compound	symmetry	functional	remark	result
BaGeO3	P212121	WC	doubtful: it includes the strain energy of another functional's geometry	energy of formation -2.42 eV per atom
KBa2AsO5	Immm	r2SCAN	-	mean electronic relative permittivity 3.763; long-wavelength refractive index (mean over directions) 1.940